First-principles data

According to r2SCAN+U, MgMnNiO9P2 (space group Pnma, No. 62) has a mh* along b of 4.8 mₑ and a mh* along a of 34 mₑ.